## monoclinic ZrO2 [P21/c], Mg on Zr's site next to Ta on Zr's site, charge 0, spin 1/2, about C1 symmetry, nucleus: Zr with 7 O at 2.03 to 2.27 Å, 2.2 Å from the atom with the most spin
PBEsol on HSE06 geometries results
remark: this charge is never the stable one
⁹¹Zr nuclear quadrupole coupling constant (NQCC): 13.1 MHz
Voronoi atomic spin population ρ: -0.012 electrons